DFT results

When HfGe₃Si₂N₈ (space group Pm) is calculated with HSE06@PBE, the calculated min. direct gap is 3.612 eV.
We ran PBE on Ti2TaNi2Al11 (space group P4mm) (+3% biaxial strain in the (100) plane, other dimensions held) and found that its near-Fermi-level density of states (DOS, window half-width ≈ 0.4 eV) is 0.432 states/eV per atom, its E_strain is 20.43 meV per atom and its mean in-plane normal stress in the tension-positive convention is 6.884 GPa.
When ZnInAl (space group P4mm) is calculated with PBE, the atomic volume is 21.1 Å³/atom.
When NbWMo₂S₈ (space group Cm) (at 4.5 GPa) is calculated with PBE+D3(BJ), the longest Mo bond length in the first coordination shell is 2.399 Å and the volume strain εV is -6.286 %.
We ran r²SCAN on AgAlS2 (space group R3m) (remark: doubtful: it includes the strain energy of another functional's geometry) and found that its formation energy from the elements is -0.83 eV per atom.
When a sheet of Ga2SeS (+1% biaxial strain in its plane) is calculated with PBE (remark: doubtful), the ionization potential is 6.09 eV.
When a sheet of NiBiSbTe₄ is calculated with PBE, the average nearest-neighbor distance is 2.897 Å, the out-of-plane distance between the outermost atoms is 10.50 Å, the unit-cell parameter a is 4.197 Å and the average Ni-site bond length (6 nearest neighbors) is 2.758 Å.
We ran PBEsol on Ta₆NbC₇ (space group Immm) (+0.5% (001) biaxial strain) and found that its near-Fermi-level density of states (DOS, window half-width ≈ 0.4 eV) is 0.320 states/eV per atom, its E_strain is 1.212 meV per atom and its mean in-plane normal stress in the tension-positive convention is 3.537 GPa.
We ran PBE+D3 on Ga₃Al₂P₂Sb₃ (space group Imm2) and found that its lowest optical phonon frequency at Γ (imaginary shown as negative) is 58.31 1/cm.
When NdOBr (space group Cmme) (+1.5% uniaxial strain along [100], other dimensions held) is calculated with PBE0, the calculated Eg is 5.27 eV.
We ran rev-vdW-DF2 on 1T-IrTe₂ (-0.75% (112̄0) biaxial strain) and found that its near-Fermi-level density of states (DOS, window half-width ≈ 0.2 eV) is 0.652 states/eV per atom, its average Fermi velocity is 5.115 10⁵ m/s, its E_strain is 0.735 meV per atom and its mean in-plane normal stress in the tension-positive convention is -0.693 GPa.
When CsKCr₄As₄ (space group C2/m) is calculated with PET-OMat-S (machine-learned potential) (remark: without LO-TO splitting), the top zone-centre optical mode is 338 1/cm.
We ran r²SCAN on Sr2GaMnO5F (space group Pmmm) (remark: not the ground state) and found that its largest local magnetic moment (spin contribution) is 2.760 Bohr magnetons.
We ran HSE06@PBE on In2GaAlO6 (space group R3) (-2.25% uniaxial strain along [1-100]) and found that its calculated min. direct gap is 3.821 eV.
We ran PBEsol on HfPt6Si6 (space group P6/mmm) (at 10 GPa) and found that its volume strain εV is -4.487 %.
When rocksalt ZnO (space group Fm3̄m) (+0.5% (001) biaxial strain) is calculated with PBE, the E_strain is 0.363 meV per atom and the mean in-plane normal stress in the tension-positive convention is 1.079 GPa.
We ran HSE06@PBE on GeSiO₄ (space group C2) (+1.5% (001) biaxial strain) and found that its calculated min. direct gap is 6.177 eV.
We ran PBEsol on TiRhCoAl (space group Pmmm) and found that its net spin moment is 0.15 μB/atom.
When TiSiC₂ (space group P3m1) is calculated with MACE-MPA-0 (machine-learned potential) (remark: without LO-TO splitting), the top zone-centre optical mode is 682 1/cm.
We ran PET-OMat-S+D3(BJ) (machine-learned potential) on PbGeAs2 (space group R3m) and found that its elastic stiffness constant C11 is 53.91 GPa, its elastic stiffness constant C12 is 10.47 GPa, its elastic stiffness constant C13 is 2.84 GPa, its elastic stiffness constant C33 is 34.57 GPa and its elastic stiffness constant C44 is -9.12 GPa.
We ran GFN1-xTB (tight binding) on wurtzite GaAs (at 0.5 GPa) and found that its lowest optical phonon frequency at Γ (imaginary shown as negative) is 46.29 1/cm.
When CuAlTi2O6 (space group R3) (-3% uniaxial strain along [1-100]) is calculated with PBE, the E_strain is 6.547 meV per atom and the stress along the uniaxial loading direction (positive for tension) is -6.961 GPa.
We ran PET-OMat-S (machine-learned potential) on Mn₆OsPtN₂ (space group P4/mmm) and found that its lowest optical phonon frequency at Γ (imaginary shown as negative) is 74.30 1/cm.
We ran r²SCAN on epsilon-FeSi (space group P213) and found that its atomic volume is 10.7 Å³/atom.